Formula, Symmetry, Case, Method, Remark, Result
CaLu2O4, Fd-3m, -, HSE06, -, electronic dielectric constant 3.34; index of refraction (n) 1.83; birefringence magnitude 0.000; optical reflectivity at photon energies below Eg 0.086; αe 11.0 Å³ per formula unit
Mg2TeSe, Cm, -, r2SCAN+rVV10 and r2SCAN, signs depend on the cell's orientation, d31 2.1 pC/N; d32 -4.1 pC/N; d33 2.1 pC/N; d35 -5.5 pC/N
Sr2MgSb2, Cmc21, valence-band holes, r2SCAN+SOC, "The undoped crystal's own electrons and holes change the coefficient by 10 μV/K or more up to 10¹⁸ per cm³ at 900 K, and the second set's often at heavier doping and lower temperature too. Those values hang on the gap, and on giving electrons and holes the same relaxation time. r2SCAN usually makes a gap too narrow. HSE06 gives these bands a gap of 1.17 eV", S at carrier concentration 1e+18 cm⁻³ and T = 300 K 461 μV K⁻¹; S at carrier concentration 1e+19 cm⁻³ and T = 300 K 269 μV K⁻¹; S at carrier concentration 1e+20 cm⁻³ and T = 300 K 109 μV K⁻¹; S at carrier concentration 1e+21 cm⁻³ and T = 300 K 26 μV K⁻¹
AgCuO2, C2/m, n-type carriers, r2SCAN+SOC, "The undoped crystal's own electrons and holes change the coefficient by 10 μV/K or more up to 10²⁰ per cm³ at 300 K, up to 10²¹ at 600 K and up to 10²¹ at 900 K, and the second set's often at heavier doping and lower temperature too. Those values hang on the overlap, and on giving electrons and holes the same relaxation time. r2SCAN can close a real gap. HSE06 gives these bands a gap of 0.83 eV", (S²σ/τ)_max at T = 300 K 30 ×10¹⁰ W/(m K² s); (S²σ/τ)_max at T = 600 K 40 ×10¹⁰ W/(m K² s); (S²σ/τ)_max at T = 900 K 30 ×10¹⁰ W/(m K² s)
Y3CuSnS7, P63, -, r2SCAN, without LO-TO splitting, highest optical phonon frequency at Γ 388 cm⁻¹
In3AsSe3, Cm, holes, r2SCAN+SOC, "The undoped crystal's own electrons and holes change the coefficient by 10 μV/K or more up to 10¹⁸ per cm³ at 600 K and up to 10¹⁹ at 900 K, and the second set's often at heavier doping and lower temperature too. Those values, of which some even have their sign reversed, hang on the gap, and on giving electrons and holes the same relaxation time. r2SCAN usually makes a gap too narrow. HSE06 gives these bands a gap of 0.91 eV", S at carrier concentration 1e+18 cm⁻³ and T = 300 K 600 μV K⁻¹; S at carrier concentration 1e+19 cm⁻³ and T = 300 K 402 μV K⁻¹; S at carrier concentration 1e+20 cm⁻³ and T = 300 K 205 μV K⁻¹; S at carrier concentration 1e+21 cm⁻³ and T = 300 K 34 μV K⁻¹
BaZn3ScGaO7, P63mc, valence-band holes, HSE06+SOC, -, S at carrier concentration 1e+18 cm⁻³ and T = 900 K 838 μV K⁻¹; S at carrier concentration 1e+19 cm⁻³ and T = 900 K 639 μV K⁻¹; S at carrier concentration 1e+20 cm⁻³ and T = 900 K 441 μV K⁻¹; S at carrier concentration 1e+21 cm⁻³ and T = 900 K 242 μV K⁻¹
YCu2Si2, I4/mmm, -, r2SCAN, -, maximum phonon frequency 448 cm⁻¹; phonon band centre 219 cm⁻¹; Debye temperature ΘD based on the mean phonon frequency ⟨ω⟩ 419 K; largest phonon band gap 104 cm⁻¹; E_ZPE 40.7 meV atom⁻¹; specific heat at constant volume at 298 K 0.412 kJ/(kg K)
Ag2SnTe2Se, Cmc21, -, HSE06+SOC, -, intrinsic Seebeck coefficient along the a axis at 300 K -625 μV K⁻¹; intrinsic Seebeck coefficient along the a axis at 600 K -343 μV K⁻¹; intrinsic Seebeck coefficient along the a axis at 900 K -256 μV K⁻¹; intrinsic Seebeck coefficient along the b axis at 300 K -393 μV K⁻¹; intrinsic Seebeck coefficient along the b axis at 600 K -222 μV K⁻¹; intrinsic Seebeck coefficient along the b axis at 900 K -149 μV K⁻¹
FrAs4O6Cl, P6/mmm, T = 300 K, r2SCAN+rVV10, -, wavenumber below which modes carry 50% of the heat in a polycrystal with 100 nm grains 143 cm⁻¹; wavenumber below which modes carry 90% of the heat in a polycrystal with 100 nm grains 238 cm⁻¹
SrAg2(CO3)2, P-3, -, r2SCAN+rVV10 and r2SCAN, -, electron Fröhlich parameter αe 2.94; polaron binding energy for electrons 126 meV; e⁻ polaron eff. mass 1.2 m_0; valence-band Fröhlich constant 7.35; average longitudinal optical (LO) phonon energy 42 meV
CuAu-ordered Ga0.5Al0.5N, P-4m2, T = 300 K, r2SCAN, -, phonon thermal conductivity along the a axis 160 W/(m K); κ_lat (b axis) 160 W/(m K); lattice thermal conductivity along the c axis 120 W/(m K)
BaUO4, Pbcm, -, r2SCAN, without LO-TO splitting, highest optical phonon frequency at Γ 755 cm⁻¹
Ca5SnSe6, C2/m, T = 600 K, r2SCAN+rVV10, -, κL along a in a single 100 nm grain 1.8 W/(m K); lattice thermal conductivity along the b axis within a single 100 nm grain 1.6 W/(m K); c-axis lattice thermal conductivity of a single 100 nm grain 1.8 W/(m K)
NaBa3TaO6, R-3c, valence-band holes, r2SCAN+SOC, "The holes are so heavy that they may hop rather than move in bands, which the calculation assumes", S at carrier concentration 1e+18 cm⁻³ and T = 300 K 762 μV K⁻¹; S at carrier concentration 1e+19 cm⁻³ and T = 300 K 564 μV K⁻¹; S at carrier concentration 1e+20 cm⁻³ and T = 300 K 365 μV K⁻¹; S at carrier concentration 1e+21 cm⁻³ and T = 300 K 168 μV K⁻¹
zirconium oxysulfide, P213, -, r2SCAN, signs depend on the cell's orientation, linear EO (Pockels) coefficient r41 -2.96 pm/V
Al3O3N, R-3m, T = 600 K, r2SCAN, -, phonon thermal conductivity along the a axis 17 W/(m K); κ_lat (b axis) 17 W/(m K); lattice thermal conductivity along the c axis 19 W/(m K)
AlB2-type tantalum diboride, -, -, r2SCAN, -, Drude plasma energy 9.3 eV; root mean square electron velocity on the Fermi surface 0.99 ×10⁶ m/s; ħω_ln 19 meV; Allen–Dynes root-mean-square phonon frequency ω2 39 meV; EPC constant λ × second moment of the phonon energy ⟨ω²⟩ 1700 meV²; median phonon energy weighted by α²F(ω)/ω 16 meV
magnesium metastannate, R3c, valence-band holes, HSE06+SOC, -, S at carrier concentration 1e+18 cm⁻³ and T = 600 K 844 μV K⁻¹; S at carrier concentration 1e+19 cm⁻³ and T = 600 K 645 μV K⁻¹; S at carrier concentration 1e+20 cm⁻³ and T = 600 K 447 μV K⁻¹; S at carrier concentration 1e+21 cm⁻³ and T = 600 K 253 μV K⁻¹
PbZr3O4F6, Fm-3m, -, HSE06, -, electronic dielectric constant 3.77; index of refraction (n) 1.94; birefringence magnitude 0.000; optical reflectivity at photon energies below Eg 0.102; αe 18.8 Å³ per formula unit
Zr2SbP, P63/mmc, -, PBEsol+SOC, -, Drude plasma energy 2.3 eV; root mean square electron velocity on the Fermi surface 0.41 ×10⁶ m/s; spin-summed density of states at the Fermi energy 0.26 per eV per atom; dimensionless electron–phonon coupling (EPC) strength λ 0.13; λtr 0.15; phonon energy at which the cumulative transport electron-phonon coupling reaches half its total 22 meV
LaOsGe3, I4mm, -, r2SCAN, -, phonon energy at which the cumulative resistivity at 77 K reaches 50% of its total 12 meV
ordered AgIn0.5Al0.5Se2, I-4, -, r2SCAN and r2SCAN+rVV10, signs depend on the cell's orientation, r41 (electronic contribution) -2.27 pm/V; r63 (electronic contribution) -2.22 pm/V; r51 (electronic contribution) 1.61 pm/V; r13 (electronic contribution) 1.58 pm/V
rhenium ditelluride, P-1, -, r2SCAN+SOC, "The undoped crystal's own electrons and holes change the coefficient by 10 μV/K or more up to 10¹⁹ per cm³ at 600 K and up to 10²⁰ at 900 K, and the second set's often at heavier doping and lower temperature too. Those values hang on the gap, and on giving electrons and holes the same relaxation time. r2SCAN usually makes a gap too narrow. HSE06 gives these bands a gap of 0.81 eV", intrinsic σ/τ at 300 K 0.00025 ×10¹⁸ per Ω m s; intrinsic σ/τ at 600 K 0.081 ×10¹⁸ per Ω m s; intrinsic σ/τ at 900 K 0.66 ×10¹⁸ per Ω m s